First-principles data

Crystal; Space group; System; Theory; Cell volume per atom [Å^3/atom]
GaAlO3; #8; +0.8% uniaxial strain along [001]; PET-OMat-S+D3(BJ) (machine-learned potential); 10.1